Computed values

* gas-phase dissociative electron attachment e⁻ + BCl2(dmp) → BCl(dmp)⁻ (as loosely held pieces) + Cl, dmp: 3-dimethylaminopropyl: CCSD(T)//ωB97X-D3(BJ) (remark: not checked against measurements) reaction threshold energy from thermochemistry at 0 K 5.35 eV
* gas-phase dissociative electron attachment e⁻ + NbF4(NEtMe) → NbF3(NEtMe) + F⁻: ωB97M-V//ωB97X-D3(BJ) (remark: not checked against measurements) reaction threshold energy from thermochemistry at 0 K 1.87 eV
* the gas-phase dissociative electron attachment e⁻ + Co(EtCp)F → Co(EtCp)⁻ + F: B2GP-PLYP-D3(BJ)//ωB97X-D3(BJ) (remark: not checked against measurements) reaction threshold energy from thermochemistry at 0 K 4.31 eV
* SnF4⁻ formation through loss of neutral CO in DEA to gaseous SnF4(CO): CCSD(T)//ωB97X-D3(BJ) (remark: not checked against measurements) reaction threshold energy from thermochemistry at 0 K -2.10 eV
* the gas-phase dissociative electron attachment e⁻ + TiPh(OMe)3 → TiPh(OMe)2 + OCH3⁻: B2GP-PLYP-D3(BJ)//ωB97X-D3(BJ) (remark: not checked against measurements) reaction threshold energy from thermochemistry at 0 K 2.95 eV
* the gas-phase dissociative ionization e⁻ + TiF3(NMe2) → TiF3⁺ + NMe2 + 2 e⁻: CCSD(T)//ωB97X-D3(BJ) (remark: not checked against measurements; some of this molecule's thresholds have a large triples correction) reaction threshold energy from thermochemistry at 0 K 12.79 eV
* electron-impact dissociative ionization of gaseous TaCl4(Me-amd) to neutral TaCl4 and a rearranged Me-amd⁺ cation, with 2 electrons leaving, Me-amd: N,N'-dimethylacetamidinato: B2GP-PLYP-D3(BJ)//ωB97X-D3(BJ) (remark: not checked against measurements) reaction threshold energy from thermochemistry at 0 K 12.52 eV
* gas-phase dissociative ionization e⁻ + Sn(OH)(iPr-amd) → Sn(OH) + iPr-amd⁺ (rearranged) + 2 e⁻, iPr-amd: N,N'-diisopropylacetamidinato: r²SCAN-D4//ωB97X-D3(BJ) (remark: not checked against measurements) reaction threshold energy from thermochemistry at 0 K 9.14 eV
* gas-phase ion-pair formation e⁻ + SbMe2(NiPr2) → SbMe(NiPr2)⁺ + CH3⁻ + e⁻: B2GP-PLYP-D3(BJ)//ωB97X-D3(BJ) (remark: not checked against measurements) reaction threshold energy from thermochemistry at 0 K 8.46 eV
* the gas-phase dissociative electron attachment e⁻ + YPhCl2 → YPhCl + Cl⁻: CCSD(T)//ωB97X-D3(BJ) (remark: not checked against measurements) reaction threshold energy from thermochemistry at 0 K 1.82 eV
* the gas-phase dissociative electron attachment e⁻ + Ti(OMe)3(OSiMe3) → Ti(OMe)3⁻ + OSiMe3: PBE0-D3(BJ)//ωB97X-D3(BJ) (remark: not checked against measurements) reaction threshold energy from thermochemistry at 0 K 4.76 eV
* the gas-phase dissociative ionization e⁻ + MgCp(SiH3) → MgCp⁺ + SiH3 + 2 e⁻: B2GP-PLYP-D3(BJ)//ωB97X-D3(BJ) (remark: not checked against measurements) reaction threshold energy from thermochemistry at 0 K 9.16 eV